AsOBr in P4/nmm
functional: rev-vdW-DF2
volume: 18 Å³/atom

Pt2PdCu3 in P4/mmm, no. 123
functional: vdW-DF2
calculated band gap: 0.0 eV

CoIr3Ni in Cm
functional: r2SCAN+rVV10
net magnetic moment: 0.6 μB/atom

SrIr2In2 in I4/mmm
functional: MS-B86bl
volume: 23 Å³/atom